| Crystal | Symmetry | Theory | Remark | Result |
|---|---|---|---|---|
| Ca2HfBiO6 | R3 | WC | doubtful: it includes the strain energy of another functional's geometry | ΔEf -2.78 eV atom⁻¹ |
| Bi5La6Sb | C2/m, #12 | vdW-DF | doubtful: it includes the strain energy of another functional's geometry | ΔEf -1.09 eV atom⁻¹ |
| B2GaGeHf4 | P-6m2, #187 | PBEsol | - | ΔEf -0.54 eV atom⁻¹ |
| Fe5Pb | Cmmm, #65 | PBEsol | - | DOS near EF (about ±0.2 eV) 0.791 states/eV per atom; spin polarisation in the vicinity of the Fermi level -30.19 %; largest atomic spin magnetic moment 2.543 μ_B |